DFT results

HSE06 run on Ni4AgPdSn8 (space group C2/m) finished: V/N = 19.3 Å3/atom
r2SCAN run on La₂Ir₂Al₂Ga (space group C2/m) finished: V/N = 20.9 Å3/atom
r2SCAN run on Fe2CoNiPt2 (space group Amm2) finished: V/N = 12.8 Å3/atom
PBEsol run on DyNiIn2 (space group Cmcm) finished: V/N = 20.3 Å3/atom
r2SCAN run on Sr2NH (space group P-3m1) finished: V/N = 19.7 Å3/atom
PBEsol run on Sr₂Pd₂In₃ (space group C2/m) finished: V/N = 24.4 Å3/atom
HSE06 run on LiCu3AgZn4 (space group Imm2) finished: V/N = 13.9 Å3/atom
PBEsol run on YScPd2Ga2 (space group P-3m1) finished: V/N = 18.1 Å3/atom
PET-OMAD-S (machine-learned potential) run on MoRuAl₄ (space group Cmmm) finished: V/N = 14.3 Å3/atom
PBEsol run on Zr₃Fe₂Cu (space group P4/mmm) finished: V/N = 15.8 Å3/atom
PBEsol run on Ag₂Cd₃HgAl₂S₈ (space group Pm) finished: V/N = 22.9 Å3/atom
r2SCAN run on Nb₂VNi (space group Ama2) finished: V/N = 15.0 Å3/atom